Simulation summary

compound; space group; functional; result
ZrTiPd; P4/nmm; r2SCAN; "mean specific surface energy of the Wulff polyhedron 1.84 J/m^2; flatness of the crystal's equilibrium form 1.06; elongation of the equilibrium crystal shape 1; particle sphericity from the Wulff construction 0.96; ΔEf (5 nm particle) -0.193 eV per atom"
orthorhombic MnIrO₄; #65; r2SCAN; "mean specific surface energy of the Wulff polyhedron 1.51 J/m^2; area fraction of the dominant facet family in the Wulff shape 38 %; flatness of the crystal's equilibrium form 1.5; elongation of the equilibrium crystal shape 1.09; particle sphericity from the Wulff construction 0.89; ΔEf (5 nm particle) -1.316 eV per atom"